Q: What does PBEsol ΔSCF on r2SCAN+rVV10 geometries give for a Cl atom (bonded to Zr) of intact adsorbed ZrCl4 on (-111)-oriented monoclinic HfO2 after surface hydroxylation (2.3 × 10¹⁴ terminal and 2.3 × 10¹⁴ bridging OH groups/cm²) (θ = 0.76 nm⁻²) (remark: its lab check passed, but had no case like this; at best metastable, as a reacted form is lower; a bond of the surface opens)?
A: The core-level Cl 2p3/2 binding energy (from the vacuum level of the adsorbate-free surface, calibrated to one measured line) is 203.39 eV.

Q: What does PBEsol ΔSCF on r2SCAN+rVV10 geometries give for a Cl atom (bonded to Si of the surface; one of 3 alike) of reacted InCl3 (split into In (on Ni) and 3 × Cl (on Si)) on bare NiSi(010), in the setting Pnma, whose b is the shortest axis (coverage 0.89 per nm²) (remark: its lab check passed, but had no case like this; the thin slab distorts; the surface is metastable, as it has a lower form; other products may be lower)?
A: The core-level Cl 2p3/2 binding energy (from the Fermi level, calibrated to one measured line) is 198.88 eV.